Calculated properties

ZrNi2In5 in I4/mmm, (100) surface, 8.6 Å film / HSE06 / calculated E$_{gap}$: 0.0 eV
SrRhZn in P4/nmm / HSE03 / calculated E$_{gap}$: 0.0 eV
Ta3WRu2 in P4/mmm / WC / calculated E$_{gap}$: 0.0 eV
SrLa2CuAg5 in Amm2 / r2SCAN / calculated E$_{gap}$: 0.0 eV
(100) WCr$_5$ surface in C2/m, 8.6 Å film / PBEsol / calculated E$_{gap}$: 0.0 eV
Zn4SSe2Te in Amm2 / GW (G₀W₀@PBEsol) / calculated E$_{gap}$: 1.4 eV
TaAlB in Cmcm, (001) surface, 4.6 Å film / HISS / calculated E$_{gap}$: 0.0 eV
(110) MgSc$_3$Fe$_2$ surface in P4/mmm, 8.8 Å film / HSE06 / calculated E$_{gap}$: 0.0 eV